We ran r²SCAN+rVV10 on the reaction Zr-O-H* + Sn(NMe2)4 → Zr-O-Sn(NMe2)3* + HNMe2 (next cycle's ligand exchange; following O-H* + ZrCl4 → O-ZrCl3* + HCl and then O-ZrCl3* + H2O → O-ZrCl2(OH)* + HCl and then O-ZrCl2(OH)* + H2O → O-ZrCl(OH)2* + HCl and then O-ZrCl(OH)2* + H2O → O-Zr(OH)3* + HCl; the grafted Zr is bonded to one O and one OH of the surface) on α-cristobalite SiO<sub>2</sub>(101) with a single-silanol surface concentration of 4.9 × 10¹⁴ cm⁻² (1.63 nm² supercell) and found that its final-state Sn–O bond length (new bond) is 2.03 Å.